{"formula": "a-InGaZnO₄ at a low density of 5.53 g/cm³", "case": "Ga atom (bonded to 4 O at 1.81 to 1.86 Å) (the highest in coupling of 3 such), defect-free, melt-quenched sample 1", "xc": "r2SCAN", "remark": "such values missed their lab check; a learned potential made the glass", "C_Q(⁷¹Ga) [MHz]": 12.7, "asymmetry ηQ of the quadrupole coupling tensor": 0.68}
{"formula": "gaseous Ta(NEtMe)2", "case": "name: bis(ethylmethylamido)tantalum", "xc": "ωB97M-V//ωB97X-D3(BJ)", "ground state multiplicity M": 2}